{"compound": "YCu2Al3", "space_group": "P6/mmm, no. 191", "method": "LDA", "density of states within about 0.2 eV of the Fermi level [states/eV per atom]": 0.259}
{"compound": "MgAl2ZrO6", "space_group": "P-3m1, no. 164", "method": "TM", "formation energy [eV per atom]": -2.98}
{"compound": "Cd5Mg3Se4Te4", "space_group": "R3m, no. 160", "method": "PBEsol", "volume [Å³ per atom]": 30.5}
{"compound": "RbCl2", "space_group": "I4/mmm", "method": "r2SCAN", "lowest optical phonon at the zone centre (negative if imaginary) [cm⁻¹]": 26.91}
{"compound": "In2Al3As5", "space_group": "I-4m2, no. 119", "system": "in the unit cell of Ga2Al3As5", "method": "PBEsol", "remark": "without LO-TO splitting", "highest zone-center phonon [cm⁻¹]": 396}
{"compound": "Ba3PtO4", "space_group": "I4/mmm, no. 139", "system": "(001)-plane biaxial strain: -1%", "method": "r²SCAN+SOC", "volume [Å³ per atom]": 18.0}
{"compound": "LaIn4AgS8", "space_group": "R3m", "method": "PET-OMat-S (machine-learned potential)", "volume [Å³ per atom]": 25.0}
{"compound": "Mg2PbSiAs4", "space_group": "I-4, no. 82", "method": "LAK", "electron effective mass [electron masses]": 0.36}
{"compound": "Be2ZnAs2", "space_group": "P3m1", "method": "LDA", "remark": "doubtful: it includes the strain energy of another functional's geometry", "formation energy [eV per atom]": 0.04}
{"compound": "K2ClBr", "space_group": "R-3m, no. 166", "method": "BEEF-vdW", "volume [Å³ per atom]": 36.0}
{"compound": "kesterite Cu2ZnGeTe4", "system": "-1% axial strain in the [100] direction", "method": "SevenNet-l3i5 (machine-learned potential)", "energy relative to the unstrained cell [meV/atom]": 0.259, "uniaxial stress, positive in tension [GPa]": -0.294}
{"compound": "CuAgGa2Se4", "space_group": "I-4", "method": "LDA", "energy of mixing from CuGaSe2 and AgGaSe2 in the I-42d structure [meV/atom]": 7.476}
{"compound": "Mg2PbSiSb4", "space_group": "I-4", "system": "-1.6% biaxial strain in the (001) plane", "method": "HSE12", "volume [Å³ per atom]": 32.4}
{"compound": "Cs2KCuF6 double perovskite", "system": "(111)-plane biaxial strain: -1.6%", "method": "MACE-MPA-0 (machine-learned potential)", "lowest optical phonon at the zone centre (negative if imaginary) [cm⁻¹]": 55.57}
{"compound": "VNi", "space_group": "P4/mmm, no. 123", "method": "PET-OMat-S (machine-learned potential)", "shear modulus (Hill average) [GPa]": 86.93, "Young's modulus (Hill average) [GPa]": 226.8, "elastic constant C11 [GPa]": 357.9, "elastic constant C12 [GPa]": 95.64, "elastic constant C13 [GPa]": 123.5, "elastic constant C33 [GPa]": 339.7}
{"compound": "FrCs2I3F6", "space_group": "C2/m, no. 12", "method": "r2SCAN", "electron effective mass [electron masses]": 0.97}
{"compound": "Y6PdPtAg4", "space_group": "I4/mmm, no. 139", "method": "LDA", "remark": "doubtful: it includes the strain energy of another functional's geometry", "energy of mixing from Y3PdAg2 and Y3PtAg2 in the P4/mmm structure [meV/atom]": -3.440}
{"compound": "SrCd3Ga", "space_group": "I4mm, no. 107", "method": "MACE-MPA-0 (machine-learned potential)", "volume [Å³ per atom]": 26.0}
{"compound": "CdZn2Te3", "space_group": "P3m1, no. 156", "system": "pressurized to 1.5 GPa", "method": "HSE06", "lattice constant a [Å]": 4.388, "lattice constant c [Å]": 10.83, "density [g/cm³]": 5.757, "mean distance to the nearest neighbour [Å]": 2.661, "mean distance from the Te site to its 4 nearest neighbours [Å]": 2.696}
{"compound": "In4P3Sb", "space_group": "Pmm2, no. 25", "method": "PBEsol", "formation energy [eV per atom]": -0.14}
{"compound": "CuAlGe", "space_group": "F-43m, no. 216", "method": "PBEsol", "remark": "without LO-TO splitting", "highest zone-center phonon [cm⁻¹]": 276}
{"compound": "SiGeO4", "space_group": "P1, no. 1", "method": "PBEsol", "volume [Å³ per atom]": 15.6}
{"compound": "AlB4N5", "space_group": "R3m, no. 160", "system": "(0001)-plane biaxial strain: +0.5%", "method": "GFN1-xTB (tight binding)", "energy relative to the unstrained cell [meV/atom]": 0.751, "mean in-plane stress, positive in tension [GPa]": 3.438}
{"compound": "K2Na2Cd4Bi3As", "space_group": "I4mm", "method": "PBEsol", "formation energy [eV per atom]": -0.28}
{"compound": "LiLa2CuO2Se2", "space_group": "P-4m2, no. 115", "method": "PBEsol", "lowest optical phonon at the zone centre (negative if imaginary) [cm⁻¹]": 69.31, "mean electronic relative permittivity": 7.084, "long-wavelength refractive index (mean over directions)": 2.662, "birefringence (extraordinary less ordinary index)": -0.146}
{"compound": "SnGeSi3", "space_group": "R3m, no. 160", "method": "r²SCAN+rVV10", "volume [Å³ per atom]": 23.2}
{"compound": "Hf2GeSiO8", "space_group": "Cmm2, no. 35", "method": "r2SCAN", "hole mass (harmonic mean over directions) [m_e]": 2.021}
{"compound": "SnGe4Se4Te", "space_group": "R3m", "system": "+1.5% biaxial strain in the (0001) plane, other dimensions held", "method": "LDA", "theoretical smallest direct gap [eV]": 0.532}
{"compound": "Cs2I5Cl", "space_group": "R-3m, no. 166", "method": "r2SCAN", "electron effective mass [electron masses]": 1.81}
{"compound": "Cu3Au-type Pt3In", "method": "AM05", "theoretical band gap [eV]": 0.00, "experiment": "band gap = 0 eV (Cu3Au type, a metal, no gap)"}
{"compound": "Mg3Rh2Cu", "space_group": "P4/mmm, no. 123", "method": "r2SCAN", "phonon-limited resistivity at 300 K [μΩ cm]": 7.3}
{"compound": "Li2CaZnSb2", "space_group": "P-4m2, no. 115", "method": "PET-OMat-S (machine-learned potential)", "lowest optical phonon at the zone centre (negative if imaginary) [cm⁻¹]": 54.17}